crystal & space group & functional & result \\
\hline
Lu$_2$Bi$_2$Hf$_3$S$_{12}$ & P1 & r2SCAN+rVV10 & ρ 6.06 g/cc; energy relative to competing phases 52 meV atom⁻¹; cohesive energy of the solid 5.29 eV per atom \\
Ti$_2$NbO$_3$ & P4/mmm & r2SCAN & ρ 5.65 g/cc; cohesive energy of the solid 6.59 eV per atom; D(E$_F$) 0.57 per eV per atom \\
Na$_2$Ni$_2$SnO$_6$ & C2 & r2SCAN & ρ 4.98 g/cc; energy relative to competing phases 36 meV atom⁻¹; cohesive energy of the solid 4.40 eV per atom \\
NdSmO$_3$ & Cmc2$_1$ & r2SCAN & ρ 7.37 g/cc; energy relative to competing phases 28 meV atom⁻¹ \\
cesium chromium tribromide & C2/m & r2SCAN+rVV10 & ρ 4.52 g/cc; energy relative to competing phases -10 meV atom⁻¹; cohesive energy of the solid 3.26 eV per atom \\
ordered Na$_2$Se$_{0.5}$S$_{0.5}$ & P4/mmm & r2SCAN & ρ 2.30 g/cc; energy relative to competing phases 4 meV atom⁻¹; cohesive energy of the solid 2.90 eV per atom \\
CaFe$_3$O$_5$ & Cmcm & r2SCAN & ρ 5.06 g/cc; energy relative to competing phases 21 meV atom⁻¹; cohesive energy of the solid 5.35 eV per atom; D(E$_F$) 0.23 per eV per atom \\
PdGa$_2$S$_4$ & P2$_1$/c & r2SCAN+rVV10 & ρ 4.25 g/cc; energy relative to competing phases 27 meV atom⁻¹; cohesive energy of the solid 3.95 eV per atom \\
Tm$_2$In & P6$_3$/mmc & r2SCAN & ρ 9.39 g/cc; energy relative to competing phases -7 meV atom⁻¹; D(E$_F$) 0.99 per eV per atom \\
NiTa$_2$Se$_2$S$_3$ & Cmc2$_1$ & r2SCAN+rVV10 & ρ 6.72 g/cc; energy relative to competing phases 17 meV atom⁻¹; cohesive energy of the solid 5.50 eV per atom; D(E$_F$) 0.15 per eV per atom \\
LiScPdIn & F$\bar{4}$3m & PBE & ρ 6.37 g/cc; energy relative to competing phases -6 meV atom⁻¹; cohesive energy of the solid 3.57 eV per atom; D(E$_F$) 0.79 per eV per atom \\
Sr$_2$MgMnO$_5$ & Amm2 & r2SCAN+U & ρ 4.44 g/cc \\